Simulation summary

Crystal	System	Theory	Remark	Activation energy from the adsorbed state [eV]	Transition-state energy relative to the separated reactants [eV]	Backward barrier from the surface-bound products [eV]
(101) surface of α-cristobalite SiO2 with a single-silanol density of 4.9 nm⁻²	etch step (*O)3Si(OH) + H2O(g) + NH3(g) → (*O)2Si(OH)2 + *OH + NH3(g) (H2O breaking the Si-O back bond, with NH3 as the proton's relay), periodic slab with a lateral area of 1.63 nm²	RPBE//r2SCAN+rVV10	r2SCAN+rVV10 missed its lab check on barriers	1.48	0.90	0.23